Calculated properties

At the revPBE level, Ba$_2$N$_2$C$_2$S$_2$ICl in Pm (remark: doubtful: it includes the strain energy of another functional's geometry) shows a ΔH$_f$ of -0.9 eV per atom.

At the PET-OMat-S (machine-learned potential) level, ScNbSi$_4$ in F222 shows a ΔH$_f$ of -0.5 eV per atom.

At the DFT-PBEsol level, Cs2AgInCl2F4 in I4/mmm shows a ΔH$_f$ of -2.0 eV per atom.

At the RPBE+D3 level, Mg$_3$Zn$_2$CdTe$_6$ in P31m (remark: doubtful: it includes the strain energy of another functional's geometry) shows a ΔH$_f$ of -0.6 eV per atom.

At the WC level, Ta2WNb3C3N3 in P31m (remark: doubtful: it includes the strain energy of another functional's geometry) shows a ΔH$_f$ of -0.9 eV per atom.

At the DFT (r2SCAN) level, Ti2TaPd3Ge3 in Amm2 (remark: doubtful: it includes the strain energy of another functional's geometry) shows a ΔH$_f$ of -0.6 eV per atom.

According to DFT (LDA), GePbSi$_2$C$_3$Sn in Pm has a ΔH$_f$ of 0.6 eV per atom.

At the DFT-PBEsol level, Ti$_3$C$_2$F in P$\bar{4}$m2 shows a ΔH$_f$ of -0.9 eV per atom.